Computed values

At the PBEsol on HSE06 geometries level, Hf on In's site next to a vacancy of In in InGaZnO4 [P2/m] (Ga and Zn ordered in rows, charge -1, spin 1/2, on the In site with 6 O at a mean 2.19 Å and the In site with 6 O at a mean 2.19 Å, about C1 symmetry, nucleus: Zn with 5 O at 1.97 to 2.20 Å, 2.02 Å from the atom with the most spin) (remark: the isotropic part lacks core polarization) shows an isotropic hyperfine coupling constant of ⁶⁷Zn of -23.4 MHz and an axial component (A∥ − A_iso)/2 of the ⁶⁷Zn hyperfine tensor of 5.95 MHz. According to ωB97X-D3(BJ), gaseous Ru(NMe2)⁻ (triplet, anion of: (dimethylamido)ruthenium) has a zero-point energy of 2.172 eV. According to rev-vdW-DF2, the band of the O-H stretch of hydrogen-bonded OH bonded to Si (the 3rd highest in wavenumber of 3 such; one mode per cell) at the reacting site before the step O-H* + HfCl4 → O-HfCl3* + HCl on amorphous SiO2 with 4.1 OH per nm² (1.5 nm² cell) (remark: such values missed their lab check in r2SCAN+rVV10; one small patch, and a learned potential made the glass) has a band position (harmonic approximation) of 3373 cm⁻¹. At the transition-state theory on r²SCAN+rVV10 level, MoCl5 adsorbed on a full inhibitor layer of butanethiol (bound by BuSH + OH* → C4H9S* + H2O; 5.7 per nm²), less one molecule per cell, on wurtzite CoO(0001) with 5.7 bridging OH per nm² (a model of native cobalt oxide) (supercell area 1.40 nm², p_gas = 10 Pa) (remark: not checked against measurements; it binds more strongly between the inhibitors; its electronic state is in doubt; rates may be too high at low temperature; the adsorbed precursor has a lower state, perhaps behind a barrier; the adsorbed precursor is ionized, so this holds only at about one per cell; with estimated vibrations) shows a log10 θ_mol,eq (fractional, non-reactive) at 400 °C of -5.3. According to CCSD(T)//ωB97X-D3(BJ), the gas-phase dissociative ionization e⁻ + CoI3 → CoI2 + I⁺ + 2 e⁻ (remark: not checked against measurements; a large triples correction; includes a large, rough spin-orbit shift) has a thermochemical threshold at 0 K of 11.18 eV. According to optB88-vdW//rev-vdW-DF2, *CH₃C(CH₂)NH₂ → *CH₃C(CH₂)NH + *H over Cu(111) (remark: not checked against measurements) has a ΔEr (each adsorbed species calculated separately) of 0.35 eV. According to ωB97M-V//ωB97X-D3(BJ), the O₂CH⁻ + Mg DEA channel of gaseous Mg(O₂CH) (remark: not checked against measurements) has a thermochemical threshold at 0 K of 0.03 eV. According to rev-vdW-DF2, the band of the scissor of BH2 bonded to two Si (one mode per cell) at the reacting site after the step BH3(g) + H* → BH2* + H2(g) (at a surface Si atom) on H-covered Si(001)-2×1 (2.4 nm² cell) (remark: not checked against measurements; the product may have lower forms) has an infrared band strength per cell for out-of-plane polarisation of 5.0 km/mol. At the optB88-vdW//rev-vdW-DF2 level, dissociation of adsorbed SiBr₂I₂ into SiBr₂I* and I* on Si-terminated t-MoSi₂(112) (tetragonal) (remark: the same calculation in rev-vdW-DF2 missed its lab check) shows an energy of the activated complex relative to the reactant in the gas phase of -1.45 eV. According to a collision-limit estimate on ωB97M(2)//PBE0-D3(BJ), the gas-phase reaction Zn(NCO)2 → Zn(NCO) + NCO (remark: not checked against measurements) has a log10 of the upper-bound first-order rate constant (s⁻¹) in the high-pressure limit at 200 °C of -29.1, a log10 of the upper-bound first-order rate constant (s⁻¹) in the high-pressure limit at 300 °C of -20.8 and a log10 of the upper-bound first-order rate constant (s⁻¹) in the high-pressure limit at 400 °C of -14.9. According to r²SCAN-D4//ωB97X-D3(BJ), the gas-phase dissociative ionization e⁻ + Zn(OtBu)2 → Zn(OtBu)⁺ + OtBu + 2 e⁻ (remark: not checked against measurements) has a thermochemical threshold at 0 K of 11.55 eV. According to optB88-vdW//rev-vdW-DF2, the dissociation step *SiClCH₃ → *CH₃ + *SiCl on the (111) facet of Ni (remark: the same calculation in rev-vdW-DF2 missed its lab check) has an intrinsic activation energy of the surface step, from the adsorbed reactant of 0.85 eV.